Computed values

When tris(acetylacetonato)rhodium adsorbed on a full inhibitor layer of (dimethylamino)trimethylsilane (bound by SiMe3(NMe2) → SiC5H14N* + ½ H2; 1.9 per nm²) on bare (0001) face of ruthenium (simulation cell cross-section 1.57 nm²) is calculated with optB88-vdW//r2SCAN+rVV10 (remark: not checked against measurements), the molecular adsorption energy (negative if bound) is -1.12 eV.
When the reaction O-[C3H9Si]* + SiH2I2 → O-SiH2I* + [C3H9Si]I at a full inhibitor layer of (dimethylamino)trimethylsilane (bound by SiMe3(NMe2) + H* → SiC3H9* + C2H7N; 2.8 per nm²), less one molecule per cell, on amorphous SiO2 with 4.1 OH per nm² (1.45 nm² cell, gas at 10 Pa) is calculated with transition-state theory on optB88-vdW//r2SCAN+rVV10 (remark: not checked against measurements; one patch of a glass that a learned potential made; the slab has a lower form; with estimated vibrations), the log10 of the rate constant of the reaction from the adsorbed state in s⁻¹ (400 °C) is -4.9.
We ran r2SCAN+rVV10 on the reaction O-[C4H12NSi]* + Hf(OiPr)4 → O-Hf(OiPr)3* + [C4H12NSi]OiPr (Hf(OiPr)4 = tetraisopropoxohafnium) at a full inhibitor layer of bis(dimethylamino)dimethylsilane (bound by SiMe2(NMe2)2 + H* → SiC4H12N* + C2H7N; 1.7 per nm²), less one molecule per cell, on non-crystalline HfO2 with 6.7 surface OH groups per square nanometer (simulation cell cross-section 1.19 nm²) (remark: not checked against measurements; one patch of a glass that a learned potential made) and found that its transition-state energy (relative to the separated reactants) is -0.33 eV, its reaction energy (from the separated reactants to the adsorbed products) is -1.25 eV and its reaction energy (from the separated reactants to the separated products) is -0.21 eV.
When H2O adsorbed on a full inhibitor layer of 1,3-dimethylimidazol-2-ylidene (bound by IMe → C5H7N2* + ½ H2; 3.4 per nm²) on bare (111) face of copper (simulation cell cross-section 1.48 nm²) is calculated with rev-vdW-DF2//r2SCAN+rVV10 (remark: r2SCAN+rVV10 missed its lab check on layers' densities and losses), the molecular adsorption energy (negative if bound) is -0.42 eV.
When tricarbonyl(trimethylenemethane)ruthenium adsorbed on (111) face of TiN with a complete NH adlayer in the bulk-continuation nitrogen sites (simulation cell cross-section 0.93 nm²) is calculated with r2SCAN+rVV10, the change in the cell's dipole moment on adsorption (positive if its positive end points outward) is -0.20 e Å, the change in work function on adsorption is 0.38 eV, the zero-point correction to the adsorption energy is 0.01 eV and the harmonic entropy of adsorption (250 °C, 1 bar) is -172 J/(mol K).
When the reaction HfCl4 → HfCl3* + Cl* at a full inhibitor layer of imidazole (bound by imidazole → C3H3N2* + ½ H2; 6.1 per nm²), less one molecule per cell, on bare (110) face of tungsten (simulation cell cross-section 1.48 nm²) is calculated with optB88-vdW//r2SCAN+rVV10 (remark: not checked against measurements; an unconfirmed saddle; the inhibitors move aside, over an unknown barrier), the transition-state energy (relative to the separated reactants) is -0.99 eV, the activation barrier (from the adsorbed state) is 0.28 eV and the shift of the transition-state energy by the inhibitor (inhibited less uninhibited surface, each at its best site) is 1.45 eV.